Computed values

* low-density a-InGaZnO<sub>4</sub> model with ρ = 4.75 g·cm⁻³, O atom (neighbours Zn at 1.97 Å (which has 3 O), Zn at 2.11 Å (3 O), In at 2.15 Å (5 O), In at 2.16 Å (5 O); 2.72 Å from the defect) at an O vacancy holding one H (charge +1; as H on metal; the missing O was bonded to 1 In and 3 Zn; nearest metals Zn at 1.9 Å, In at 1.9 Å, Zn at 2.0 Å, Zn at 3.1 Å and Zn at 3.2 Å): LAK ΔSCF on r²SCAN geometries (remark: not checked against measurements; a learned potential made the glass; without the cell's charged background, about 0.2 eV higher per unit of positive charge) core-level O 1s binding-energy shift (relative to its element's mean in the defect-free film) 0.04 eV